DFT results

formula	symmetry	case	theory	remark	result
magnesium oxide (MgO)	Fm-3m	Li_Mg–Ga_Mg complex, charge -1, spin 1/2, about C2v symmetry, nucleus: Li with 6 O at 2.10 to 2.21 Å, part of the defect, 2.9 Å from the atom with the most spin	r2SCAN on HSE06 geometries	this charge is never the stable one	⁷Li isotropic hyperfine coupling constant 0.82 MHz; ⁷Li dipolar hyperfine coupling T (A∥ = a_iso + 2T) 0.53 MHz; nuclear quadrupole coupling constant of lithium-7 -0.03 MHz; atomic spin population (Voronoi partitioning) 0.001 electrons
amorphous In-Ga oxide (In:Ga = 1:5)	-	Ga atom (bonded to 5 O; to 4 O without the defect; 3.56 Å from the defect) at an O vacancy (charge +2; the missing O was bonded to 1 In and 2 Ga; nearest metals In at 2.3 Å, Ga at 2.5 Å, Ga at 2.9 Å, Ga at 3.1 Å and Ga at 3.3 Å)	DFT-r2SCAN	such values missed their lab check; a learned potential made the glass; includes a lasting rearrangement of the glass	C_Q (e²qQ/h) of ⁷¹Ga 17.8 MHz; quadrupolar asymmetry parameter ηQ 0.67